DFT results

Calculations on Na₂LiAu₂Sn₂ [P-4m2] with r2SCAN, for the best-conducting or the mean polarisation yield a lowest plasmon energy (best-conducting or mean polarization) of 2.52 eV.